Simulation summary

Crystal & Space group & Method & Elastic constant (C44) [GPa] & Elastic constant (C55) [GPa] & Elastic constant (C66) [GPa] \\
\hline
FeRuIr4 & Pmmm & DFT-r2SCAN & 210 & 111 & 240 \\